Calculated properties

α-beryllia, Ce$_{Be}$ center | DD-RSH-CAM | distance from the Ce atom to its nearest neighbour, O (charge -1): 2.20 Å | displacement of the Ce atom from the lattice site (charge -1): 0.22 Å | distance from the Ce atom to its nearest neighbour, O (charge -2): 2.19 Å | displacement of the Ce atom from the lattice site (charge -2): 0.36 Å | distance from the Ce atom to its nearest neighbour, O (charge -3): 2.20 Å | displacement of the Ce atom from the lattice site (charge -3): 0.36 Å